Calculated properties

1. aqueous cleavage of the Si-B bond of SiH2(OH)-BH3⁻ (a cluster model of boron-doped silicon) by acid hydrolysis with H3O⁺, 3 further explicit waters, etchant at 1 mol/L, direct path with no adduct: ωB97M-V/SMD//B3LYP-D4 (remark: this method missed its lab check; probably too high, as the hydronium must stay beside the bond) ΔG of the reactant complex vs. separated reactants (25 °C) 19.0 kJ mol⁻¹, Gibbs free energy of the first transition state (H transfer) relative to the separated reactants at 25 °C 71.7 kJ mol⁻¹, free energy ΔG_int at 25 °C of the reaction intermediate prior to bond scission relative to the free reactants 2.1 kJ mol⁻¹, free-energy barrier height of TS2 vs. free reactants (Si–O made, Si–B broken), 25 °C 11.2 kJ mol⁻¹, Gibbs free energy of the product complex relative to the separated reactants at 25 °C -62.5 kJ mol⁻¹
2. oxygen vacancy (V_O) close to the interface between amorphous HfO₂ and amorphous SiO₂ (model 2), 5.4 Å into the amorphous HfO2 from interface 1, total charge 0, reaction: among the atoms of the O vacancy + H2, a step that breaks Hf-H, Hf-H, Hf-H and Hf-O and forms Hf-H, Hf-H, Hf-O, Hf-H and Hf-O: HISS + transition-state theory with a kT/h prefactor (remark: one path at one site in one model; a more direct path may be much lower; not checked against measurements) log10 kf (kf in s⁻¹, ZPE-corrected) at 125 °C -2.8, log10 kf (kf in s⁻¹, ZPE-corrected) at 400 °C 3.9, log10 of the reverse-reaction rate per second with zero-point vibrational energy correction, 125 °C -2.1, log10 of the reverse-reaction rate per second with zero-point vibrational energy correction, 400 °C 4.2
3. tetragonal (P42/nmc) Hf0.5Zr0.5O2 with La on 3.12% of the cation sites, Gd on 3.12% of the cation sites and compensating vacancies on 1.56% of the O sites, stress-free, one quasi-random Hf15Zr15LaGdO63 cell: DFT-LDA (remark: the same calculation in r2SCAN+rVV10 missed its lab check; the tetragonal cell is distorted, and is tetragonal only on average) energy relative to the polar o-phase (Pca2_1) 8.5 meV per formula unit
4. gas-phase ligand exchange Nb((CH3)3CN)(N(CH3)2)3 + Si2H6 → NbH((CH3)3CN)(N(CH3)2)2 + CH3N(CH3)SiH2SiH3: PBE0-D3(BJ)//ωB97X-D3(BJ) (remark: not checked against measurements) heat of reaction ΔH at 298 K 48.9 kJ mol⁻¹
5. Al vacancy near the interface of Si₃N₄ on the polar faces of Al₀.₂₅Ga₀.₇₅N, 5.8 Å into the Al0.25Ga0.75N from interface 1, the metal face, (0001), of Al0.25Ga0.75N against Si3N4, at a site bonded to 4 N, Fermi level at the VBM of Al0.25Ga0.75N, against fcc Al: hybrid DFT (HSE06) (remark: one site in one model; the defect moves or rebonds away from this site; a hybrid's energy for a metal is a doubtful reference; not checked against measurements) defect formation energy in charge state +4 6.34 eV, defect formation energy in charge state +3 6.44 eV, defect formation energy in charge state +2 7.62 eV, defect formation energy in charge state +1 8.65 eV
6. SnS-type monolayer Si₂STe with Si and S in the upper half and Si and Te in the lower half, uniform polarization reversal at fixed lattice, s is the path length over all atoms: r²SCAN+rVV10 (remark: not checked against measurements) armchair component of the metal polar displacement at path length s = 2.81 Å 0.13 angstrom, armchair component of the metal polar displacement at path length s = 3.22 Å 0.18 angstrom, armchair component of the metal polar displacement at path length s = 3.56 Å 0.19 angstrom, armchair component of the metal polar displacement at path length s = 3.92 Å 0.09 angstrom, armchair component of the metal polar displacement at path length s = 4.31 Å -0.15 angstrom, armchair component of the metal polar displacement at path length s = 4.85 Å -0.48 angstrom
7. Ru(CO)₄* → Ru(CO)₃* + CO* on RuAl(100) with Al termination and a CH₃ precoverage of 5.6 per nm², 1.07 nm² cell: harmonic transition-state theory on RPBE//rev-vdW-DF2 (remark: the layer rearranges into a higher form than its reference, and a lower one may exist; may be too fast, as any rise to the separated fragments isn't counted; the reactant is unbound in this method, so this means little) log10(k1/s⁻¹), forward step, T = 200 °C 11.8, log10(k1/s⁻¹), forward step, T = 300 °C 12.0, log10(k1/s⁻¹), forward step, T = 400 °C 12.1
8. bare GaN(101̄0) surface with no adsorbates, band of the symmetric C-H stretch of CH3 bonded to Si (the lower in wavenumber of 2 such; one mode per cell) at the reacting site after the step SiMe3(NMe2) → SiMe3* + NMe2*, 1.0 nm² cell: DFT (PBEsol) (remark: not checked against measurements; the product may have lower forms; rough, from few k-points) total in-plane IR intensity per cell (both components added) 27 km/mol
9. (101)-oriented alpha-cristobalite SiO₂ with 4.9 Q3 Si-OH surface sites per nm², band of the Si-O stretch of OH bonded to Hf and Si (mixed with the torsion of OH bonded to Si; 2 modes per cell) at the reacting site before the step Hf-O-H* + GaMe3 → Hf-O-GaMe2* + CH4 (earlier: HfCl4 binds at O-H and loses Cl as HCl, then H2O replaces the grafted group's Cl with OH, releasing HCl (three times)), 1.6 nm² cell: DFT (PBEsol) (remark: not checked against measurements) IR intensity per cell with the field normal to the surface 55 km/mol
10. Sn substituting for Al at the Σ3 (111)[11̄0] symmetric tilt grain boundary in IrAl with the CsCl structure, one solute atom per 0.62 nm²: RPBE (remark: not checked against measurements; the fracture surfaces are metastable) ΔW_sep per solute atom (Rice-Wang), solute at the most stable site of either fracture surface, negative for embrittlement -1.14 eV
11. C₂H₅(ads) → CH₃(ads) + CH₂(ads) on mixed-terminated (Co/Si) CoSi₂(110): optB88-vdW//rev-vdW-DF2 (remark: the same calculation in rev-vdW-DF2 missed its lab check) reaction barrier measured from the adsorbed reactant 1.50 eV
12. gas-phase dissociation InCl2(hmds)⁻ → InCl(hmds)⁻ + Cl, hmds: bis(trimethylsilyl)amido: ωB97M-V//ωB97X-D3(BJ) (remark: not checked against measurements) D(0 K) 2.92 eV
13. PtAl2 (Fm-3m), Mo on Al's site: PBEsol on r²SCAN geometries (remark: not checked against measurements) Mo impurity formation energy, referenced to bulk Mo and bulk Al 2.39 eV
14. zinc-blende ZnSe (F-43m), interstitial H, net spin 1 μB at charge 0 and 0 μB at charge -1: r²SCAN + one-dimensional multiphonon theory with HSE06 coupling (remark: one charge is never the lowest (negative U); one vibration describes it poorly; such values missed their lab check badly, and real capture can be far faster) electron trapping cross-section at room temperature, direct multiphonon mechanism, trap charge 0 before capture 1.4e-13 cm²
15. bare Ir(111), ordered monolayer of the carboxylic acid C7H5F9O2 (R-COOH → RCOO* + ½ H2, R = 1H,1H,2H,2H-perfluorohexyl), 3.14 molecules per nm², 2 per cell: rev-vdW-DF2 (remark: this kind of calculation missed its lab check) monolayer thickness (top atom of the uncoated surface to top atom of the molecules, excluding H) 9.7 angstrom
16. monoclinic HfO₂ (P2₁/c, No. 14), Ti-N pair (Ti_Hf–Nᵢ), charge 0, spin 1/2, about C1 symmetry: hybrid DFT (HSE06) (remark: this charge is never the stable one) total spin population on the Hf atoms 0.02 electrons, total spin population on the N atoms 0.56 electrons, total spin population on the O atoms 0.46 electrons, total spin population on the Ti atoms -0.04 electrons
17. amorphous oxide with a metal composition of In:Ga:Zn = 5:1:3, O atom (neighbours Ga at 1.88 Å (which has 4 O), Zn at 1.89 Å (3 O), Zn at 1.93 Å (4 O); 2.51 Å from the defect) at an O vacancy holding one H (charge -1; as H on metal; the missing O was bonded to 2 In and 2 Zn; nearest metals In at 1.7 Å, In at 2.0 Å, Zn at 2.3 Å, Zn at 2.9 Å and Ga at 3.6 Å): HSE06 on r²SCAN geometries (remark: such values missed their lab check; a learned potential made the glass; it may ionize in a larger cell; metals trap two of the electrons, and in HSE06 such forms are almost never as stable as charge +1) ¹⁷O quadrupole coupling C_Q (eQV_zz/h) 5.18 MHz, asymmetry ηQ of the quadrupole coupling tensor 0.63
18. gallium arsenide (GaAs), O-Te pair (O_As–Te_As), charge +1, spin 1/2, about C1 symmetry, nucleus: Ga with 3 As at 2.46 Å, with the most spin: PBEsol on HSE06 geometries (remark: this charge is never the stable one; the isotropic part lacks core polarization) A_iso(⁶⁹Ga) 1127 MHz, axial hyperfine coupling constant b of ⁶⁹Ga (with A∥ = a + 2b) 56.1 MHz
19. pristine Mo(110), band of the antisymmetric Mo-O stretch of O bonded to C and three Mo (one mode per cell) at the reacting site before the step OMe* → H2C=O* + H* (earlier: OMe is adsorbed alone), 1.1 nm² cell: r²SCAN+rVV10 (remark: not checked against measurements) IR intensity per cell with the field normal to the surface 0.0 km/mol
20. a-Ga₂O₃, Ga atom (bonded to 5 O; 2.89 Å from the defect) at interstitial H (charge +1; as a hydroxyl; nearest metals Ga at 2.5 Å, Ga at 2.5 Å, Ga at 2.8 Å, Ga at 2.9 Å and Ga at 3.2 Å): HSE06 on r²SCAN geometries (remark: such values missed their lab check; a learned potential made the glass; includes a lasting rearrangement of the glass) quadrupole interaction constant C_Q of the ⁷¹Ga nucleus 17.2 MHz
21. aqueous conversion of [WO(H3SiO4)(OH)2(H2O)2] (distorted octahedral, doublet, ligand bound by 1 O, protonated at O ×3) to [WO(H3SiO4)(OH)2(H2O)] (trigonal bipyramidal, doublet, ligand bound by 1 O, protonated at O ×3), balanced by liquid water; ligand, in any protonation state: silicate: ωB97M-V/SMD//B3LYP-D4 with no outer waters (remark: not checked against measurements) standard Gibbs energy difference (products − reactants) at 25 °C -6.8 kJ mol⁻¹
22. amorphous oxide with a metal composition of In:Ga:Zn = 1:4:1, Ga atom (bonded to 4 O; 3.97 Å from the defect) at an O vacancy (charge +2; the missing O was bonded to 2 Ga and 1 Zn; nearest metals Zn at 2.0 Å, Ga at 2.4 Å, Ga at 3.0 Å, Zn at 3.5 Å and In at 3.6 Å): LAK on r²SCAN geometries (remark: such values missed their lab check; a learned potential made the glass) quadrupole interaction constant C_Q of the ⁷¹Ga nucleus 23.8 MHz
23. fully strained Al₀.₂₅Ga₀.₇₅N on (0001) GaN, Ga atom (bonded to 3 N at 1.94 Å; 2.0 Å from the defect's centre; 4.2 Å into the Al0.25Ga0.75N from the interface at the Ga face (0001) of GaN) at an N vacancy (charge +1; 3.5 Å into the Al0.25Ga0.75N from the interface at the Ga face (0001) of GaN) in a stack: r²SCAN ΔSCF on HSE06 geometries (remark: atoms' shifts narrowly missed their lab check; one small model of the interface; the alloy is an ordered stand-in) Ga 2p CLS vs. the same atom with the defect absent 0.49 eV
24. anion-doped polar o-ZrO₂ with 3.12% of the anion sites occupied by N and 1.56% of the O sites vacant as charge compensation, clamped to the polar phase's (111) plane at -2% biaxial strain, in its own lowest orientation, Zr32O61N2 cell: DFT (PBEsol) (remark: not checked against measurements) shortest cell edge in the pseudocubic setting 5.032 angstrom, pseudocubic lattice parameter bpc, with apc ≤ bpc ≤ cpc 5.058 angstrom, maximum pseudocubic lattice parameter 5.207 angstrom